First-principles data

compound & symmetry & system & method & N(E) within ~0.4 eV of E$_{F}$ [states/eV per atom] \\
\hline
AuInBi & C2/m & As substituting for Bi, 1 in 8 & DFT-PBEsol & 0.379 \\